According to PBE0-D3(BJ)/SMD//B3LYP-D4, the Si–N bond-breaking reaction between H₂PO₄⁻ and a cluster mimicking silicon nitride (SiF₃-N(SiH₃)₂) under aqueous conditions (plus 3 explicit H2O, etchant conc. 1 M, proceeding associatively) (remark: this method missed its lab check) has a Gibbs energy of the reactant complex relative to the separated reactants (25 °C) of 32.8 kJ/mol, a Gibbs energy of the first transition state relative to the separated reactants (Si-O forms, 25 °C) of 40.5 kJ/mol, a Gibbs energy of the first intermediate relative to the separated reactants (adduct, 25 °C) of 38.2 kJ/mol, a Gibbs energy of the second transition state relative to the separated reactants (H transfer, 25 °C) of 35.7 kJ/mol, a Gibbs energy of the second intermediate relative to the separated reactants (adduct, 25 °C) of -18.9 kJ/mol and a Gibbs energy of the third transition state relative to the separated reactants (Si-O forms, 25 °C) of 17.9 kJ/mol.